First-principles data

r2SCAN+rVV10 run on wurtzite CdTe (space group P6₃mc, hexagonal), anion: Te finished: ΔE_hydrolysis (to H₂Te) = 0.78 eV per H₂O